## H + Ca system (two neutral atoms in free space), lowest-energy state found, with respect to the isolated atoms
scalar-relativistic CCSD(T) results
remark: not checked against measurements
pair potential V(r) at r = 1.3 Å: 1.650 eV
pair potential V(r) at r = 1.4 Å: 0.485 eV
pair potential V(r) at r = 1.5 Å: -0.356 eV

## Fe + Ga system (two neutral atoms in free space), lowest-energy state found, with respect to the isolated atoms
scalar-relativistic r2SCAN results
remark: not checked against measurements
pair potential V(r) at r = 1.2 Å: 36.04 eV
pair potential V(r) at r = 1.3 Å: 22.13 eV
pair potential V(r) at r = 1.4 Å: 13.47 eV
pair potential V(r) at r = 1.5 Å: 7.964 eV
pair potential V(r) at r = 1.6 Å: 4.433 eV
pair potential V(r) at r = 1.8 Å: 0.757 eV